DFT results

Q: What does r2SCAN+rVV10 give for Hg2As2PBr (No. 15)?
A: The formation energy is -0.2 eV atom⁻¹.